{"compound": "(110) TiPdAu surface", "space_group": "I4mm", "system": "9.4 Å thick", "method": "PET-OMAD-S (machine-learned potential)", "specific surface energy [J/m^2]": 1.57}
{"compound": "(100) SrMg2O3 surface", "space_group": "Immm", "system": "10.0 Å thick", "method": "SCAN+rVV10", "remark": "doubtful: it includes the strain energy of another functional's geometry", "specific surface energy [J/m^2]": 1.65}
{"compound": "TaMn5Al4", "space_group": "P4/mmm", "system": "(110) surface, 8.4 Å film", "method": "HSE06", "remark": "doubtful: it includes the strain energy of another functional's geometry", "specific surface energy [J/m^2]": 1.33}
{"compound": "(110) Ni3ZnAl2 surface", "space_group": "P4/mmm", "system": "4.1 Å thick", "method": "HISS", "remark": "doubtful: it includes the strain energy of another functional's geometry", "specific surface energy [J/m^2]": 1.83}
{"compound": "(11-20) zinc monoselenide surface", "space_group": "R3m", "system": "6.0 Å thick", "method": "HISS", "remark": "doubtful: it includes the strain energy of another functional's geometry", "specific surface energy [J/m^2]": 0.42, "lab value": "ZnSe (F-43m): surface energy 0.6 J/m² ((110) face, fracture energy, fracture experiments)"}
{"compound": "(110) MgNi2Al surface", "space_group": "P4/mmm", "system": "4.1 Å thick", "method": "HSE06", "remark": "doubtful: it includes the strain energy of another functional's geometry", "specific surface energy [J/m^2]": 1.54}
{"compound": "(110) Pt3Sb2 surface", "space_group": "Ibam", "system": "22.3 Å thick", "method": "HSE06", "remark": "doubtful: it includes the strain energy of another functional's geometry", "specific surface energy [J/m^2]": 1.43}
{"compound": "Ca2CdO3", "space_group": "Immm", "system": "(001) surface, 5.0 Å film", "method": "r2SCAN", "specific surface energy [J/m^2]": 1.76}
{"compound": "(100) Pt2PdB surface", "space_group": "Cmcm", "system": "8.4 Å thick", "method": "LDA", "remark": "doubtful: it includes the strain energy of another functional's geometry", "specific surface energy [J/m^2]": 2.31}
{"compound": "(100) AuAg4In surface", "space_group": "Cmmm", "system": "4.1 Å thick", "method": "HSE06", "remark": "doubtful: it includes the strain energy of another functional's geometry", "specific surface energy [J/m^2]": 0.86}
{"compound": "(110) BaSr4Ca8 surface", "space_group": "C2/m", "system": "15.5 Å thick", "method": "r2SCAN", "specific surface energy [J/m^2]": 0.51}
{"compound": "(110) CrNi5 surface", "space_group": "P4/mmm", "system": "3.5 Å thick", "method": "MEAM (force field)", "specific surface energy [J/m^2]": 1.94}
{"compound": "AuSnSb", "space_group": "P213", "system": "(001) surface, 6.6 Å film", "method": "PET-OMat-S (machine-learned potential)", "remark": "doubtful: the cells may differ in a second way, such as a distortion that only some of them made, so their differences needn't come from the stated change", "specific surface energy [J/m^2]": 0.44}
{"compound": "(100) In2GaTe2Se surface", "space_group": "I4mm", "system": "8.4 Å thick", "method": "HSE06", "remark": "doubtful: it includes the strain energy of another functional's geometry", "specific surface energy [J/m^2]": 0.10}
{"compound": "Mg2SeTe", "space_group": "R-3m", "system": "(11-20) surface, 6.0 Å film", "method": "r2SCAN", "specific surface energy [J/m^2]": 0.76}
{"compound": "CaSn2Bi2", "space_group": "Cmcm", "system": "(001) surface, 6.9 Å film", "method": "HSE06", "remark": "doubtful: it includes the strain energy of another functional's geometry", "specific surface energy [J/m^2]": 0.52}